{"formula": "monoclinic K3Na2TeO6", "sg": "C2/m", "xc": "r²SCAN", "magnetic moment [Bohr magnetons per atom]": 0.08}
{"formula": "KVBrCl6", "sg": "C2", "xc": "r2SCAN+rVV10", "mean atomic volume [Å3/atom]": 28.8}
{"formula": "monoclinic C5H8BrCuF2NO2", "sg": "P21/m", "xc": "r2SCAN+rVV10", "magnetic moment [Bohr magnetons per atom]": 0.00}
{"formula": "Ta5Ga2Al", "sg": "I4/mcm", "xc": "r²SCAN", "avg. Bader vol. (Ta) [Å^3]": 17.2, "avg. Bader vol. (Ga) [Å^3]": 17.1, "avg. Bader vol. (Al) [Å^3]": 12.1}
{"formula": "SrScIrO6", "sg": "P312", "xc": "r²SCAN", "Vzz at the Sr nucleus [×10²¹ V/m²]": -3.42, "asymmetry parameter of the electric field gradient at Sr": 0.00, "Sr quadrupolar coupling constant CQ (absolute value) [MHz]": 25.2, "highest Sr NQR frequency [MHz]": 4.21, "Vzz at the Sc nucleus [×10²¹ V/m²]": 1.37, "asymmetry parameter of the electric field gradient at Sc": 0.00}
{"formula": "GaSnO2F", "sg": "P4mm", "xc": "r2SCAN shifted to the HSE06 gap", "optical absorption edge at 1 μm⁻¹ (direct transitions only) [eV]": 3.99, "theoretical absorption threshold measured from the band-gap energy [eV]": 0.71, "optical absorption edge at 10 μm⁻¹ (direct transitions only) [eV]": 4.32, "α_dir(589 nm) [per μm]": 0.00, "theoretical maximum power conversion efficiency of a 0.5 μm thick solar cell from direct absorption [%]": 0.0}
{"formula": "BaSrLaBiO6", "sg": "P-1", "xc": "r²SCAN", "elastic stiffness C44 [GPa]": 49.5, "elastic stiffness C55 [GPa]": 42.3, "elastic stiffness C66 [GPa]": 64.1, "elastic stiffness C14 [GPa]": 3.4, "elastic stiffness C15 [GPa]": 0.7, "elastic stiffness C16 [GPa]": 4.4}
{"formula": "monoclinic Sc2S3", "sg": "C2/m", "xc": "r²SCAN", "avg. Bader vol. (Sc) [Å^3]": 10.0, "avg. Bader vol. (S) [Å^3]": 28.8}